First-principles data

Formula; Case; Functional; Remark; Molecular adsorption energy (negative if bound) [eV]
amorphous HfO2 film surface with an areal OH density of 6.7/nm²; "tetrakis(dimethylamido)hafnium adsorbed on a full inhibitor layer of (3-aminopropyl)triethoxysilane (bound by APTES + H* → SiC7H18NO2* + C2H6O; 1.7 per nm²), less one molecule per cell,, 1.19 nm² periodic slab model"; rev-vdW-DF2//r²SCAN+rVV10; "not checked against measurements; one patch of a glass that a learned potential made; the reference layer relaxed to a lower form"; -1.20
clean TiN(100) surface; "bis(ethylcyclopentadienyl)ruthenium adsorbed on a full inhibitor layer of iodoethane (bound by EtI → C2H5* + I*; 1.7 per nm²), 1.78 nm² periodic slab model"; optB88-vdW//r²SCAN+rVV10; not checked against measurements; -1.71